Within PET-OMat-S+D3(BJ) (machine-learned potential), monoclinic Cu<sub>2</sub>ZnI<sub>3</sub>Cl in Cm is found to have a transverse acoustic velocity v<sub>T</sub> in polycrystalline form of 1.544 km/s and a θ<sub>D</sub> from the mean sound velocity of 170.1 K.
Within GGA-PBEsol, orthorhombic Pd<sub>2</sub>Si in Immm is found to have a transverse acoustic velocity v<sub>T</sub> in polycrystalline form of 2.393 km/s and a θ<sub>D</sub> from the mean sound velocity of 334.8 K. As measured, Pd2Si (P-62m) has a Debye temperature of 337 K (calorimetric, low-temperature specific heat).
monoclinic ordered RuAl<sub>1.75</sub>In<sub>1.25</sub> in Cm was studied in PET-OMAD-S (machine-learned potential), where its transverse acoustic velocity v<sub>T</sub> in polycrystalline form equals 3.043 km/s and its θ<sub>D</sub> from the mean sound velocity equals 378.0 K.
monoclinic Li<sub>2</sub>RbPSe<sub>3</sub>S in Cm was studied in PET-OMat-S (machine-learned potential), where its transverse acoustic velocity v<sub>T</sub> in polycrystalline form equals 1.917 km/s and its θ<sub>D</sub> from the mean sound velocity equals 215.4 K.
Within N12, ZrGeO4 in Cmmm is found to have a transverse acoustic velocity v<sub>T</sub> in polycrystalline form of 4.402 km/s and a θ<sub>D</sub> from the mean sound velocity of 658.1 K.
Within GGA-PBEsol, monoclinic Cd<sub>3</sub>SbClI<sub>2</sub> in Pm is found to have a transverse acoustic velocity v<sub>T</sub> in polycrystalline form of 1.122 km/s and a θ<sub>D</sub> from the mean sound velocity of 112.1 K.
Within PET-OMat-S (machine-learned potential), orthorhombic Ba<sub>2</sub>Pd<sub>2</sub>SiGe<sub>5</sub> in Amm2 is found to have a transverse acoustic velocity v<sub>T</sub> in polycrystalline form of 2.214 km/s and a θ<sub>D</sub> from the mean sound velocity of 262.4 K.
Within GGA-PBEsol, Na3Br2Cl in Cmcm is found to have a transverse acoustic velocity v<sub>T</sub> in polycrystalline form of 2.031 km/s and a θ<sub>D</sub> from the mean sound velocity of 231.0 K.